Calculated properties

compound & symmetry & system & functional & remark & result \\
\hline
Hf1 Ru4 Si3 & Im$\bar{3}$m & - & r2SCAN & - & density 10.32 g/cm³; mean distance to the nearest neighbour 2.592 Å; lattice constant a 5.987 Å; mean distance from Si to its 8 nearest neighbours 2.592 Å; mean distance from Hf to its 8 nearest neighbours 2.592 Å \\
Ru1 Ta1 Ti2 & P4/mmm & - & PET-OMat-S (machine-learned potential) & - & volume 16.1 Å³/atom \\
CaYIr2Rh2 & Imm2 & - & r2SCAN & - & density 11.27 g/cm³; mean distance to the nearest neighbour 2.790 Å; lattice constant a 5.249 Å; lattice constant b 5.335 Å; lattice constant c 7.572 Å; mean distance from Ir to its 6 nearest neighbours 2.649 Å \\
Mg4 O5 Zn1 & I4/m & - & PBEsol & - & shear modulus (Hill average) 113.2 GPa; Young's modulus (Hill average) 276.7 GPa; elastic constant C11 300.2 GPa; elastic constant C12 92.93 GPa; elastic constant C13 104.6 GPa \\
Ir1 Ru1 Sc3 Tl1 & I4/mmm & - & r2SCAN & - & density 9.410 g/cm³; mean distance to the nearest neighbour 2.821 Å; lattice constant a 4.588 Å; lattice constant c 21.21 Å; mean distance from Ru to its 8 nearest neighbours 2.782 Å; mean distance from Ir to its 8 nearest neighbours 2.782 Å \\
Mo1 Ni2 W1 & Pm & - & PBEsol+DMFT & - & largest lasting moment of a d shell in the paramagnet 0.097 μB; largest instantaneous moment of a d shell 1.748 μB; mass enhancement of the quasiparticles 1.255 \\
Cu1 Ga1 Hg2 S1 Te3 & Cm & - & vdW-DF-cx & doubtful: it includes the strain energy of another functional's geometry & energy of formation -0.18 eV/atom \\
Cu2 Mo1 Pt3 & P4/mmm & - & HSE06 & - & density of states within about 0.2 eV of the Fermi level 0.468 states/eV per atom \\
Al3 In1 Mn2 & Fmmm & - & AM05 & doubtful: it includes the strain energy of another functional's geometry & energy of mixing from MnAl2 and MnIn2 in the P4/mmm structure 40.44 meV/atom \\
GaAl3N2P2 & P3m1 & +4.5% biaxial strain in the (0001) plane & r2SCAN & without LO-TO splitting & top optical phonon 700 cm-1 \\
Cd2 Ru1 Zr3 & P4/mmm & - & r²SCAN-L & - & energy of formation -0.24 eV/atom \\
Au2 Ca1 Sr1 Zn1 & Imm2 & - & AM05 & without LO-TO splitting & top optical phonon 180 cm-1 \\
Ca1 Co1 H6 K1 & F$\bar{4}$3m & - & r2SCAN & without LO-TO splitting & top optical phonon 1823 cm-1 \\
Ba2GaTaO6 & Fm-3m & - & r²SCAN0+SOC & - & theoretical band gap 6.52 eV \\
TaNbRu3 & Cmcm & - & HSE06 & - & theoretical band gap 0.00 eV \\
Cu2Au7 & P-31m & - & PBEsol & - & theoretical band gap 0.00 eV \\
Nb1 Rh5 & Cmmm & +2.4% (001) biaxial strain & r²SCAN+SOC & - & density of states within about 0.2 eV of the Fermi level 0.828 states/eV per atom; energy relative to the unstrained cell 20.86 meV/atom; mean in-plane stress, positive in tension 9.159 GPa \\
In1 Pt4 Sn7 & P$\bar{4}$3m & - & PBEsol & - & volume 22.2 Å³/atom \\
Al1 S1 Si1 & R$\bar{3}$m & -0.75% (0001) biaxial strain & DD-PBE0 & - & theoretical band gap 1.44 eV \\
Al3 As1 Ga1 Sb3 & P3m1 & uniaxial [0001] strain of +2.4% & PBEsol+D3(BJ) & - & volume 27.1 Å³/atom \\
As3 In5 P2 & C2 & - & PBEsol & - & elastic Debye temperature 256.6 K \\
TiGeO4 & C2/m & - & PBEsol & without LO-TO splitting & top optical phonon 792 cm-1 \\
Al2 As3 B5 P4 & R3m & - & PBEsol & - & elastic Debye temperature 547.3 K \\
Cr1 F5 Rb2 & P4/mmm & - & LDA & - & net moment 0.00 μB/atom \\